## CaLa2ZrO6 in P21/c
HSE06 results
magnetic moment per atom: 0.00 μB per atom